DFT results

TASK predicts that a Ge dangling bond (backed by two Si and one Ge) with added NH2 near the interface of SiO2 on relaxed Si0.5Ge0.5(001) (at a depth of 0.9 Å in the Si$_{0.5}$Ge$_{0.5}$ from interface 1) (remark: one site in one model; one charge is only metastable; a lower structure may be missing; the passivant also bonds to other atoms; its rebonding leaves an atom further out short of a bond; the same calculation in HSE06 missed its lab check) has a thermodynamic charge transition level ε(+2/+1) referenced to the Si$_{0.5}$Ge$_{0.5}$ valence band maximum of -0.46 eV and a thermodynamic charge transition level ε(+1/0) referenced to the Si$_{0.5}$Ge$_{0.5}$ valence band maximum of -0.54 eV.